Calculations on an isolated pair of neutral Rh and Cs atoms (lowest electronic state found, spin-unrestricted) with scalar-relativistic CCSD(T) (remark: unlike r2SCAN's) yield a number of unpaired electrons (nα − nβ) at r = 0.7 Å of 2.
With PBE0-D3(BJ), we obtain for gaseous AlH(CH3)I an Al-L bond length (L = C donor atom, central Al) of 1.939 Å, an Al-L bond length (L = H donor atom, central Al) of 1.579 Å, an Al-L bond length (L = I donor atom, central Al) of 2.484 Å, a partial charge on the central Al from intrinsic atomic orbitals of 0.81 e and a Bader charge on the central Al of 2.22 e.
Calculations on an O atom (bonded to 1 In and 2 Ga; to 1 In, 2 Ga and 1 Zn without the defect; 2.89 Å from the defect) at an O vacancy (charge +2; the missing O was bonded to 2 Ga and 1 Zn; nearest metals Ga at 2.5 Å, Ga at 2.9 Å, Zn at 3.0 Å, Ga at 3.6 Å and In at 3.8 Å) in low-density amorphous InGaZnO4 (4.75 g/cm³) with r2SCAN (remark: such values missed their lab check; a learned potential made the glass) yield a nuclear quadrupole coupling constant C_Q of ¹⁷O of -3.78 MHz and an asymmetry parameter η of the electric field gradient tensor of 0.87.
Calculations on an unsupported (001) nanosheet comprising 6 cationic layers of t-HfO2 (P42/nmc) (indexed on a 3.6 × 3.6 × 5.2 Å cell, with 1 × (O replaced by 2 Cl) on each face per 25 Å² cell) with r2SCAN+rVV10 (remark: not checked against measurements; the film left that phase as it relaxed, and what it became depends on the search) yield an ECN of cation layer 1 from the higher-vacuum-level face of 5.5, an ECN of cation layer 2 from the higher-vacuum-level face of 6.5, an ECN of cation layer 3 from the higher-vacuum-level face of 6.7, an ECN of cation layer 4 from the higher-vacuum-level face of 6.7, an ECN of cation layer 5 from the higher-vacuum-level face of 6.8 and an ECN of cation layer 6 from the higher-vacuum-level face of 5.4.
With ωB97M-V/SMD//B3LYP-D4, we obtain for the aqueous cleavage of the Si-O bond of Si(CH=CH2)(OH)2-OSiH3 (a cluster model of a low-k film or a silane's monolayer) by acid hydrolysis with H3O⁺ (3 further explicit waters, etchant at 1 mol/L, associative path) (remark: this method missed its lab check; a structure keeps a stray imaginary mode; probably too high, as the hydronium must stay beside the bond) a G(TS2) − G(separated reactants) for Si–O bond breaking with H transfer at 25 °C of 88.3 kJ/mol.
Calculations on cyclo[C(CH2CH3)CH2CH2CH2CH] adsorbed on Ir(211) with detailed balance with unit sticking on RPBE//rev-vdW-DF2 (remark: the same calculation in rev-vdW-DF2 missed its lab check on binding energies) yield a log10 of the thermal desorption rate constant k_des in s⁻¹ at 200 °C of 9.8, a log10 of the thermal desorption rate constant k_des in s⁻¹ at 300 °C of 11.3 and a log10 of the thermal desorption rate constant k_des in s⁻¹ at 400 °C of 12.2.
Calculations on the reaction [C6H4N3]* + Hf(NMe2)4 → NMe2* + [C6H4N3]Hf(NMe2)3 (Hf(NMe2)4 = tetrakis(dimethylamido)hafnium) at a full inhibitor layer of benzotriazole (bound by benzotriazole + OH* → C6H4N3* + H2O; 2.1 per nm²) on amorphous SiO2 film surface with an areal OH density of 4.1/nm² (1.45 nm² cell, gas at 10 Pa) with transition-state theory on HSE06-D3(BJ)//r2SCAN+rVV10 (remark: not checked against measurements; an unconfirmed saddle; one patch of a glass that a learned potential made; the slab has a lower form; with estimated vibrations) yield a log10 of the rate constant from the adsorbed state in s⁻¹ at 250 °C of 0.8.
With PBE0-D3(BJ)//ωB97X-D3(BJ), we obtain for the gas-phase dissociation GaCl2(Me-amd) → GaCl(Me-amd) + Cl (Me-amd: N,N'-dimethylacetamidinato) (remark: not checked against measurements) a bond cleavage energy at 0 K of 4.46 eV.
With PBEsol on rescaled r2SCAN geometries, we obtain for a free-standing 0.92 nm diameter [10-10] nanowire of hexagonal molybdenum phosphide (P-6m2) (26 atoms per repeat, as Mo13P13, 300 K, current along the wire) (remark: not checked against measurements; functionals differ widely on its moments) a ballistic quantum conductance at ΔEF = -0.2 eV of 3.48 G₀, a ballistic quantum conductance at ΔEF = -0.1 eV of 2.77 G₀, a ballistic quantum conductance at ΔEF = +0.1 eV of 4.12 G₀ and a ballistic quantum conductance at ΔEF = +0.2 eV of 4.46 G₀.
With rev-vdW-DF2, we obtain for the β-Mo2N(001) surface reaction MoBr2(ad) + H(ad) → MoBr(ad) + HBr(ad) (Mo/N termination) (remark: this method puts whole depositions too far uphill) a reaction energy relative to isolated adsorbed species, without coadsorbate interactions of 2.30 eV.
Calculations on the removal of one surface atom as AlF3(g) on HF-treated amorphous Al2O3 (bare before treatment, 7.2 HF/nm² adsorbed) (1.11 nm² cell) with HSE06//r2SCAN+rVV10 (remark: not checked against measurements; a rebuilt layer, which a real surface needn't reach; an upper bound; one patch of a glass that a learned potential made) yield a lowest-energy removal cost among the sites examined, any ligands taken off the surface of 3.71 eV.
With r2SCAN + SOC + Boltzmann transport with a constant mean free path, we obtain for hexagonal HgPdLa (P-62m) (r2SCAN structure) (remark: not checked against measurements) a transverse Lorentz-force magnetoresistance Δρ/ρ (mean over three axes, B × MFP = 100 T nm) of 2.9 %, a transverse Lorentz-force magnetoresistance Δρ/ρ (mean over three axes, B × MFP = 1000 T nm) of 59 %, a longitudinal Lorentz-force magnetoresistance Δρ/ρ0 (three-axis mean, B × mean free path = 100 T nm) of 1.4 % and a longitudinal Lorentz-force magnetoresistance Δρ/ρ0 (three-axis mean, B × mean free path = 1000 T nm) of 25 %.